Calculated properties

Calculations on the neutral point defect Pt<sub>Mg</sub> in MgTiPt<sub>6</sub> (P4/mmm, tetragonal) (32-atom cell) with r2SCAN+SOC yield a density of states within about 0.4 eV of the Fermi level of 0.693 states/eV per atom.
Calculations on TiCuGa (P-62m, hexagonal) with DFT (r2SCAN) yield a density of states within about 0.4 eV of the Fermi level of 0.552 states/eV per atom.
With DFT (r2SCAN), we obtain for the (110) surface of NbPd3Zn2 (P4/mmm) (6.0 Å film) a work function of 4.5 eV.
With vdW-DF-cx, we obtain for the neutral point defect Al<sub>Ni</sub> in NiAl<sub>5</sub> (I4/mcm, tetragonal) (48-atom cell) a density of states within about 0.4 eV of the Fermi level of 0.298 states/eV per atom.
With SevenNet-0+D3(BJ) (machine-learned potential), we obtain for a sheet of SnHgSe<sub>2</sub> (R3m, rhombohedral) (3 layers) a cleavage energy of 0.4 J/m2.
Calculations on the (11-20) Li<sub>4</sub>SrBi<sub>2</sub> surface (R-3m, rhombohedral) (9.5 Å film) with HSE12+SOC (remark: doubtful: it includes the strain energy of another functional's geometry) yield a surface energy of 0.6 J/m2.
With PET-MAD-S 1.6 (machine-learned potential), we obtain for HgAl2Se2 (C2/m) a shear modulus (Hill average) of 10.49 GPa, a Young's modulus (Hill average) of 26.39 GPa, a Poisson's ratio (Hill average) of 0.257, a longitudinal speed of sound in a polycrystal of 2.563 km/s, a transverse speed of sound in a polycrystal of 1.466 km/s and an elastic Debye temperature of 159.6 K.
Calculations on the (010) Ti<sub>2</sub>V<sub>2</sub>C<sub>3</sub> surface (C2/m, monoclinic) (4.5 Å film) with DFT-PBEsol yield a mean distance to the nearest neighbour of 1.971 Å, a distance between the film's outermost nuclei of 3.054 Å and a shortest distance between two atoms of 1.932 Å.